Simulation summary

Crystal, Space group, System, measured, Functional, Result
zinc-blende CdTe, -, -2% biaxial strain in the (110) plane, "unstrained CdTe (zincblende, F-43m): band gap = 1.43 eV (298 K)", DD-RSH-CAM, theoretical band gap 1.7 eV
B₃N₂P, Imm2, -1.5% biaxial strain in the (100) plane, -, PET-MAD-S 1.6 (machine-learned potential), "energy relative to the unstrained cell 7.467 meV/atom; mean in-plane stress, positive in tension -10.67 GPa"
CsAuBr₆, R3̄, -, -, PBEsol, formation energy -0.6 eV per atom
NbWSbP, Imm2, -, -, r2SCAN, density 9.974 g/cm³; mean distance to the nearest neighbour 2.551 Å; lattice constant a 3.431 Å; lattice constant b 3.460 Å; lattice constant c 12.05 Å; mean distance from the Sb site to its 6 nearest neighbours 2.760 Å
CsRbLi₄Sb₂, Pmm2, -, -, PBEsol, volume 30 Å³ per atom
WOCl₄, I4, -, -, rVV10, lowest optical phonon at the zone centre (negative if imaginary) 83.45 cm⁻¹
K₅H₄F, R3̄m, -, -, PBEsol, elastic Debye temperature 318.8 K
MgCdTeS, Pm, +5.4% shear strain between [001] and [010], -, HSE06, theoretical smallest direct gap 1.866 eV; energy relative to the unstrained cell 3.278 meV/atom; shear stress 0.654 GPa